Simulation summary

cubic calcium titanate by HSE06 hybrid DFT (remark: doubtful: two programs disagree under PBEsol) -> imaginary refractive index (193 nm) 1.564
MnNi2Ta (space group I4/mmm, tetragonal) by r2SCAN meta-GGA (remark: doubtful: two programs disagree under PBEsol) -> imaginary refractive index (193 nm) 2.461
C2CdN4Zn (space group R-3m, rhombohedral), SL with (m, n) = (1, 1) by DFT (PBEsol) -> imaginary refractive index (193 nm) 1.306, polarization-averaged long-wavelength refractive index 2.183, optical anisotropy Δn (ne − no) 0.798